WC gives Ba3PbSe4 (Pm-3m) (remark: doubtful: it includes the strain energy of another functional's geometry) an energy of mixing from BaSe and PbSe in the Fm-3m structure of 21.11 meV/atom. PET-OMAD-S (machine-learned potential) gives tetragonal BaPbSe2 (P4/mmm, No. 123) (remark: doubtful: the cell and its end members may not have kept one structure) an energy of mixing from BaSe and PbSe in the Fm-3m structure of 20.48 meV/atom.